WC predicts that tetragonal BaScTe2F in P4/mmm has a formation enthalpy of -2.2 eV/atom. HSE06 hybrid DFT gives Sc6AlN7 in I4/mmm (remark: doubtful: it includes the strain energy of another functional's geometry) a formation enthalpy of -2.0 eV/atom.